Computed values

the gas-phase ion-pair formation e⁻ + AsH2(tBu) → AsH2⁻ + tBu⁺ + e⁻ was studied in CCSD(T)//ωB97X-D3(BJ) (remark: not checked against measurements), where its reaction threshold energy from thermochemistry at 0 K equals 8.02 eV.
the gas-phase reaction e + HfF4(AsH3) → AsH3⁺ + HfF4 + 2e was studied in ωB97M-V//ωB97X-D3(BJ) (remark: not checked against measurements), where its reaction threshold energy from thermochemistry at 0 K equals 10.02 eV.
e + ICl → I+ + Cl- + e (ion-pair production, gas phase) was studied in CCSD(T)//ωB97X-D3(BJ) (remark: not checked against measurements), where its reaction threshold energy from thermochemistry at 0 K equals 8.77 eV.
the gas-phase dissociative ionization e⁻ + HfF4(NHMe2) → HfF4⁺ + HNMe2 + 2 e⁻ was studied in PBE0-D3(BJ)//ωB97X-D3(BJ) (remark: not checked against measurements), where its reaction threshold energy from thermochemistry at 0 K equals 15.01 eV.
Within PBE0-D3(BJ)//ωB97X-D3(BJ), electron-impact ion-pair formation from gas-phase OCH2CF3 giving CF3CHO⁺ and H⁻ (parent molecule: 2,2,2-trifluoroethoxyl radical) (remark: not checked against measurements) is found to have a reaction threshold energy from thermochemistry at 0 K of 11.46 eV.
the gas-phase dissociative electron attachment e⁻ + n-C3F7I → n-C3F7⁻ + I (parent molecule: heptafluoro-1-iodopropane) was studied in r2SCAN-D4//ωB97X-D3(BJ) (remark: not checked against measurements), where its reaction threshold energy from thermochemistry at 0 K equals 0.34 eV.
Within CCSD(T)//ωB97X-D3(BJ), the Mo(CO)2 + Cl⁻ channel of DEA to gaseous MoCl(CO)2 (remark: not checked against measurements; a ground state's spin is unsure) is found to have a reaction threshold energy from thermochemistry at 0 K of 0.78 eV.
Within PBE0-D3(BJ)//ωB97X-D3(BJ), the gas-phase ion-pair formation e⁻ + n-C4F9 → n-C3F7⁺ + CF2⁻ + e⁻ (parent molecule: nonafluorobutyl radical) (remark: not checked against measurements) is found to have a reaction threshold energy from thermochemistry at 0 K of 11.20 eV.